First-principles data

Calculations on the transition state for diffusion of N into the Al-terminated NiAl(100) surface (the most weakly bound atom of an adsorbed layer of 10.6 N atoms/nm² (7 per cell), with the others left on the surface, between its most stable site up to 2.15 Å deep and that 2.15 to 4.3 Å deep) with rev-vdW-DF2 yield a vertical offset of N above the highest atoms of the clean substrate of -0.01 Å, a nearest N–N distance for the N atom of 1.51 Å, a r(N–nearest Al) of 1.82 Å, a r(N–nearest Ni) of 1.84 Å, a d(N–N) to the nearest other atom of the adlayer of 1.51 Å and a net Bader charge of N of -1.22 e.